Q: What does r2SCAN meta-GGA give for an O atom (bonded to 1 In and 2 Zn; to 2 In and 2 Zn without the defect; 1.78 Å from the defect) at an O vacancy holding two H (charge +2; as one H on metal and a hydroxyl; the missing O was bonded to 2 In and 1 Zn; nearest metals Zn at 1.9 Å, In at 2.0 Å, In at 2.0 Å, In at 3.2 Å and Zn at 3.9 Å) in amorphous In-Zn oxide (In:Zn = 1:2) (remark: not checked against measurements; a learned potential made the glass; without the cell's charged background, about 0.2 eV higher per unit of positive charge; with the core hole its sign may differ)?
A: The initial-state chemical shift of the O 1s binding energy from its mean in the defect-free film is -0.12 eV and the initial-state O 1s core-level binding energy shift relative to the same atom in the defect-free structure is -0.22 eV.

Task: estimate the r2SCAN meta-GGA result for an O atom (bonded to 3 In and 1 Ga; 2.70 Å from the defect) at interstitial H (charge -1; as H on metal; nearest metals Ga at 1.7 Å, In at 1.9 Å, In at 2.4 Å, Ga at 2.9 Å and Ga at 3.4 Å) in amorphous In-Ga-O with In:Ga = 1:2 (remark: not checked against measurements; a learned potential made the glass; usually not the lowest form at this charge; without the cell's charged background, about 0.2 eV higher per unit of positive charge; with the core hole its sign may differ).
Answer: initial-state chemical shift of the O 1s binding energy from its mean in the defect-free film -0.21 eV and initial-state O 1s core-level binding energy shift relative to the same atom in the defect-free structure -0.05 eV

Q: What does r2SCAN meta-GGA give for an O atom (bonded to 2 Ga and 2 Zn; 3.97 Å from the defect) at an O vacancy holding one H (charge +1; as H on metal; the missing O was bonded to 3 Ga; nearest metals Ga at 1.6 Å, Ga at 2.0 Å, Ga at 3.0 Å, Ga at 3.1 Å and Zn at 3.3 Å) in amorphous Ga-Zn oxide (Ga:Zn = 5:1) (remark: not checked against measurements; a learned potential made the glass; includes a lasting rearrangement of the glass; without the cell's charged background, about 0.2 eV higher per unit of positive charge; with the core hole its sign may differ)?
A: The initial-state chemical shift of the O 1s binding energy from its mean in the defect-free film is 0.57 eV and the initial-state O 1s core-level binding energy shift relative to the same atom in the defect-free structure is 0.46 eV.

Task: estimate the r2SCAN meta-GGA result for an O atom (bonded to 4 In; 3.28 Å from the defect) at an O vacancy with one H 2.5 Å away (charge -1; as H on metal; the missing O was bonded to 2 In and 1 Ga; the metals nearest to the vacant site are In at 1.4 Å, Ga at 1.6 Å, In at 2.2 Å, In at 3.2 Å and In at 3.5 Å) in amorphous In-Ga-Zn oxide (In:Ga:Zn = 10:1:1) (remark: not checked against measurements; a learned potential made the glass; metals trap two of the electrons, and in HSE06 such forms are almost never as stable as charge +1; without the cell's charged background, about 0.2 eV higher per unit of positive charge; with the core hole its sign may differ).
Answer: initial-state chemical shift of the O 1s binding energy from its mean in the defect-free film 0.30 eV and initial-state O 1s core-level binding energy shift relative to the same atom in the defect-free structure 0.26 eV

Task: estimate the r2SCAN meta-GGA result for an O atom (bonded to 3 In; 3.93 Å from the defect) at an O vacancy holding one H (charge +1; as H on metal; the missing O was bonded to 1 In and 2 Ga; nearest metals Ga at 1.9 Å, Ga at 2.5 Å, In at 2.6 Å, In at 2.9 Å and Ga at 3.6 Å) in amorphous In-Ga-O with In:Ga = 2:1 (remark: not checked against measurements; a learned potential made the glass; without the cell's charged background, about 0.2 eV higher per unit of positive charge; with the core hole its sign may differ).
Answer: initial-state chemical shift of the O 1s binding energy from its mean in the defect-free film 0.22 eV and initial-state O 1s core-level binding energy shift relative to the same atom in the defect-free structure 0.04 eV

Q: What does r2SCAN meta-GGA give for an O atom (bonded to 2 In and 1 Ga; 3.52 Å from the defect) at an O vacancy holding one H (charge -1; as H on metal; the missing O was bonded to 1 In and 2 Ga; nearest metals Ga at 1.8 Å, Ga at 2.0 Å, In at 2.5 Å, Zn at 3.3 Å and Ga at 3.4 Å) in amorphous In-Ga-Zn-O (In:Ga:Zn = 1:4:1) (remark: not checked against measurements; a learned potential made the glass; it may ionize in a larger cell; metals trap two of the electrons, and in HSE06 such forms are almost never as stable as charge +1; without the cell's charged background, about 0.2 eV higher per unit of positive charge; with the core hole its sign may differ)?
A: The initial-state chemical shift of the O 1s binding energy from its mean in the defect-free film is 0.01 eV and the initial-state O 1s core-level binding energy shift relative to the same atom in the defect-free structure is -0.01 eV.

Task: estimate the r2SCAN meta-GGA result for an O atom (bonded to 2 Ga; 3.41 Å from the defect) at interstitial H (charge -1; as a hydroxyl; nearest metals Ga at 2.5 Å, In at 2.7 Å, In at 2.8 Å, In at 3.0 Å and Ga at 3.0 Å) in amorphous In-Ga-Zn-O (In:Ga:Zn = 2:3:1) (remark: not checked against measurements; a learned potential made the glass; it may ionize in a larger cell; metals trap two of the electrons, and in HSE06 such forms are almost never as stable as charge +1; without the cell's charged background, about 0.2 eV higher per unit of positive charge; with the core hole its sign may differ).
Answer: initial-state chemical shift of the O 1s binding energy from its mean in the defect-free film -0.49 eV and initial-state O 1s core-level binding energy shift relative to the same atom in the defect-free structure 0.14 eV

Q: What does r2SCAN meta-GGA give for an O atom (neighbours Ga at 1.89 Å (which has 4 O), Ga at 1.99 Å (5 O), In at 2.20 Å (6 O), In at 2.31 Å (7 O); 2.47 Å from the defect) at interstitial H (charge -1; as H on metal; nearest metals Ga at 1.7 Å, In at 2.0 Å, Ga at 2.6 Å, In at 3.6 Å and Ga at 3.7 Å) in amorphous In-Ga oxide (In:Ga = 3:1) (remark: not checked against measurements; a learned potential made the glass; usually not the lowest form at this charge; without the cell's charged background, about 0.2 eV higher per unit of positive charge; with the core hole its sign may differ)?
A: The initial-state chemical shift of the O 1s binding energy from its mean in the defect-free film is -0.18 eV and the initial-state O 1s core-level binding energy shift relative to the same atom in the defect-free structure is -0.28 eV.

Q: What does r2SCAN meta-GGA give for an O atom (bonded to 1 Ga and 2 Zn; 4.00 Å from the defect) at interstitial H (charge +1; as a hydroxyl; nearest metals Zn at 2.4 Å, Zn at 2.4 Å, Zn at 2.5 Å, Ga at 2.6 Å and Zn at 2.6 Å) in amorphous In-Ga-Zn-O (In:Ga:Zn = 1:3:6) (remark: not checked against measurements; a learned potential made the glass; without the cell's charged background, about 0.2 eV higher per unit of positive charge; with the core hole its sign may differ)?
A: The initial-state chemical shift of the O 1s binding energy from its mean in the defect-free film is -0.38 eV and the initial-state O 1s core-level binding energy shift relative to the same atom in the defect-free structure is -0.18 eV.

Task: estimate the r2SCAN meta-GGA result for an O atom (bonded to 1 In and 2 Ga; 3.52 Å from the defect) at interstitial H (charge -1; as H on metal; nearest metals Zn at 1.7 Å, In at 2.0 Å, Ga at 3.0 Å, In at 3.3 Å and Zn at 3.4 Å) in amorphous In-Ga-Zn-O (In:Ga:Zn = 3:2:1) (remark: not checked against measurements; a learned potential made the glass; usually not the lowest form at this charge; includes a lasting rearrangement of the glass; without the cell's charged background, about 0.2 eV higher per unit of positive charge; with the core hole its sign may differ).
Answer: initial-state chemical shift of the O 1s binding energy from its mean in the defect-free film -0.12 eV and initial-state O 1s core-level binding energy shift relative to the same atom in the defect-free structure -0.19 eV

Task: estimate the r2SCAN meta-GGA result for an O atom (bonded to 1 Ga and 3 Zn; 3.66 Å from the defect) at interstitial H (charge -1; as a hydroxyl; nearest metals Zn at 2.5 Å, Zn at 2.5 Å, Zn at 2.6 Å, Zn at 2.6 Å and Zn at 2.9 Å) in amorphous Ga-Zn-O with Ga:Zn = 1:5 (remark: not checked against measurements; a learned potential made the glass; it may ionize in a larger cell; metals trap two of the electrons, and in HSE06 such forms are almost never as stable as charge +1; includes a lasting rearrangement of the glass; without the cell's charged background, about 0.2 eV higher per unit of positive charge; with the core hole its sign may differ).
Answer: initial-state chemical shift of the O 1s binding energy from its mean in the defect-free film 0.36 eV and initial-state O 1s core-level binding energy shift relative to the same atom in the defect-free structure 0.00 eV

Q: What does r2SCAN meta-GGA give for an O atom (bonded to 1 In and 2 Ga; 2.17 Å from the defect) at an O vacancy holding two H (charge +2; as one H on metal and a hydroxyl; the missing O was bonded to 1 In and 2 Ga; nearest metals Ga at 1.8 Å, Ga at 1.9 Å, In at 2.5 Å, Ga at 3.2 Å and Ga at 3.6 Å) in amorphous In-Ga-O with In:Ga = 1:5 (remark: not checked against measurements; a learned potential made the glass; without the cell's charged background, about 0.2 eV higher per unit of positive charge; with the core hole its sign may differ)?
A: The initial-state chemical shift of the O 1s binding energy from its mean in the defect-free film is 0.43 eV and the initial-state O 1s core-level binding energy shift relative to the same atom in the defect-free structure is 0.82 eV.